DFT results

## orthorhombic La3Ag9Al2 [Immm, no. 71]
DFT-r2SCAN results
formation energy per atom: -0.24 eV per atom

## orthorhombic BaSnF4 [Cmcm, no. 63]
DFT-r2SCAN results
formation energy per atom: -3.25 eV per atom

## cubic ZnCo2Te4 [Fd-3m, no. 227]
DFT-r2SCAN results
formation energy per atom: -0.20 eV per atom

## Ti3CP [Cmcm]
DFT-r2SCAN results
formation energy per atom: -1.15 eV per atom

## MgAg6In [Amm2]
DFT-r2SCAN results
formation energy per atom: -0.09 eV per atom

## rhombohedral Ta2Mo5 [R-3m, no. 166]
DFT-r2SCAN results
formation energy per atom: -0.15 eV per atom

## monoclinic In2V3Cl8 [C2/m, no. 12]
r²SCAN+U+rVV10 results
formation energy per atom: -1.37 eV per atom

## CuCd2V2O8 [P-1]
r²SCAN+U results
formation energy per atom: -1.87 eV per atom

## orthorhombic Y2NiPd [Pmc21, no. 26]
DFT-r2SCAN results
formation energy per atom: -0.63 eV per atom

## orthorhombic Ba4InSn3 [Pmm2, no. 25]
DFT-r2SCAN results
formation energy per atom: -0.79 eV per atom

## tetragonal Ca2Cu3ZnAs4 [P-4m2, no. 115]
DFT-r2SCAN results
formation energy per atom: -0.59 eV per atom

## Sr2FeCuSn4 [Amm2]
DFT-r2SCAN results
formation energy per atom: -0.36 eV per atom

## monoclinic Rb2TlI3 [C2/m, no. 12]
r²SCAN+rVV10 results
formation energy per atom: -1.37 eV per atom

## monoclinic La3Cu4Zn2 [C2/m, no. 12]
DFT-r2SCAN results
formation energy per atom: -0.25 eV per atom

## orthorhombic Mn2Co3Al [Cmmm, no. 65]
DFT-r2SCAN results
formation energy per atom: -0.27 eV per atom

## trigonal Cs2AgLaI6 [P-3m1, no. 164]
r²SCAN+rVV10 results
formation energy per atom: -1.49 eV per atom

## monoclinic Pd2Te3Se [C2/m, no. 12]
r²SCAN+rVV10 results
formation energy per atom: -0.27 eV per atom

## cotunnite-type MnF2 [Pnma]
r²SCAN+U results
formation energy per atom: -2.90 eV per atom
measured: MnF2 (P42/mnm): formation enthalpy -795.5 kJ/mol (298 K)

## monoclinic Ba6Sb2PCl3 [C2/m, no. 12]
r²SCAN+rVV10 results
formation energy per atom: -1.94 eV per atom

## Tl2HgNpI6 [R3]
r²SCAN+U results
formation energy per atom: -0.83 eV per atom

## tetragonal Ti10NiSnSb4 [I422, no. 97]
DFT-r2SCAN results
formation energy per atom: -0.53 eV per atom

## CaZnGe [P63/mmc]
DFT-r2SCAN results
formation energy per atom: -0.60 eV per atom

## VNiSb2 [Pnma]
DFT-r2SCAN results
formation energy per atom: -0.11 eV per atom

## orthorhombic Pt5Au3 [Cmmm, no. 65]
DFT-r2SCAN results
formation energy per atom: 0.07 eV per atom

## triclinic CoAm2(SO4)2(TeO3)2 [P-1, no. 2]
r²SCAN+U results
formation energy per atom: -1.98 eV per atom

## orthorhombic La3Co2Ge7 [Cmmm, no. 65]
DFT-r2SCAN results
formation energy per atom: -0.60 eV per atom

## trigonal Ac3Al2VO9 [P-3m1, no. 164]
r²SCAN+U results
formation energy per atom: -3.54 eV per atom

## YRh2IrGa4 [R-3m]
DFT-r2SCAN results
formation energy per atom: -0.70 eV per atom

## HfCo4Ag [F-43m]
DFT-r2SCAN results
formation energy per atom: -0.08 eV per atom

## tetragonal Mg2InGa [P4/mmm, no. 123]
DFT-r2SCAN results
formation energy per atom: -0.13 eV per atom

## MgPd2As [Cmcm]
DFT-r2SCAN results
formation energy per atom: -0.54 eV per atom

## orthorhombic ZrSn3 [Cmcm, no. 63]
DFT-r2SCAN results
formation energy per atom: -0.23 eV per atom